Simulation summary

Compound, System, Theory, Remark, Piezoelectric tensor component e31 [C m⁻²], Piezoelectric tensor component e32 [C m⁻²], Piezoelectric tensor component e15 [C m⁻²], Piezoelectric tensor component e24 [C m⁻²]
polar orthorhombic (Pca21) Hf0.5Zr0.5O2 with Dy on 12.5% of the cation sites and compensating vacancies on 3.12% of the O sites, "stress-free, one quasi-random Hf14Zr14Dy4O62 cell, single domain, axis 1 the long one and 3 along the polarization as counted from fluorite", LDA, not checked against measurements, 0.46, -1.07, 0.30, 0.92
polar orthorhombic (Pca21) Hf0.5Zr0.5O2 with Y on 6.25% of the cation sites and compensating vacancies on 1.56% of the O sites, "(001) thin film under -3% epitaxial strain, equal biaxial, one Hf15Zr15Y2O63 SQS supercell, single-domain, Cartesian 1 along the longest lattice vector of the polar cell, 3 along +P with fluorite as the zero of polarization", r2SCAN, not checked against measurements, -0.40, -1.78, 0.07, 0.85